Simulation summary

crystal	system	theory	shortest Ru-Ru bond length at the adsorbate/surface interface [Å]	adsorbate Ru–O bond length [Å]
RuO adsorbed on Ru(0001) precovered with 5.9 N per nm²	1.02 nm² cell	rev-vdW-DF2	2.69	1.68